First-principles data

α-phase Ga₂O₃ (R-3c) where Nb occupies 1.56% of the Ga sites, dopant density 6.5 × 10²⁰ cm⁻³, periodic array of neutral dopants, at the undoped r2SCAN lattice, no spin-orbit coupling by TASK on r²SCAN geometries (remark: not checked against measurements) -> Nb character of the CBM 0.2 %, exchange splitting of the conduction band minimum (minority minus majority spin) 0.017 eV
rutile GeO2 (P42/mnm) with Nb on 4.17% of the Ge sites (1.5×10²¹ cm⁻³), periodic array of neutral dopants, at the undoped r2SCAN lattice, no spin-orbit coupling by TASK on r²SCAN geometries (remark: not checked against measurements) -> Nb character of the CBM 0.4 %, exchange splitting of the conduction band minimum (minority minus majority spin) 0.016 eV